At the GGA-PBEsol level, SnGe₄S₂Te₃ (#8) shows an electron effective mass of 0.12 mₑ.
At the RPA@r2SCAN level, NaLiZrF₆ (#149) shows a Na₂ZrF₆–Li₂ZrF₆ mixing energy (P3̄1m endmembers as reference) of 15.84 meV/atom.
According to LDA, AgBrCl (#10) has a density of states within about 0.4 eV of the Fermi energy of 0.762 states/eV per atom.
According to GAM, Ni₂AuAg (#225) has an enthalpy of formation of 0.21 eV atom⁻¹.
At the HSE level, KAuF₆ (potassium hexafluoroaurate(V)) (#166) shows an enthalpy of formation of -1.52 eV atom⁻¹.
At the r2SCAN+D4 level, Rb₂CuAuC₄ (#47) (pressure: 1 GPa) shows a calculated Eg^dir of 1.960 eV.
According to PET-OMat-S (machine-learned potential), Zr₂TaRh (#123) has a frequency of the lowest Γ-point optical mode (negative values denote imaginary frequencies) of 107.9 cm-1.
At the PET-OMat-S (machine-learned potential) level, YInSe₂ (#166) shows an incompressibility of 37 GPa.
According to GGA-PBEsol, ordered Cs₀.₄Li₀.₆I (#12) (pressure: 6 GPa) has a largest Li–ligand distance in the first coordination shell of 3.058 Å and a ΔV/V of -22.35 %.
According to GLLB-SC, CsGaSe₂ (#15) has a calculated E_gap of 4.43 eV.
At the GGA-PBEsol level, Cu2STe (P-4m2) (+2.4% biaxial strain in the (100) plane) shows a V/N of 20.3 Å3/atom.
At the HSE level, Sc₃ZnN (#221) shows a calculated E_gap of 0.00 eV.